DFT results

Na2CdSe2 (space group P3m1) by DFT (r2SCAN) → r2SCAN E$_{g}$ w/o SOC 1.10 eV